DFT results

1. I41/amd TiO$_{2}$ (anatase) as a freestanding (112) slab 6 cation layers thick, with 4 H2O taken up on each face per 29 Å² cell: one-shot HSE06 on r2SCAN+rVV10 orbitals and geometries (remark: not checked against measurements; these methods wrongly put other TiO2 phases below rutile) total energy referenced to the bulk P42/mnm rutile phase and isolated H$_{2}$O molecules (T = 0 K) -295.1 meV per cation, total energy of the uncleaved crystal relative to that of bulk rutile (space group P42/mnm) -90.5 meV per cation